DFT results

AuInCl<sub>4</sub> (R-3m, #166); PET-OMat-S+D3(BJ) (machine-learned potential); formation energy from the elements: -0.80 eV per atom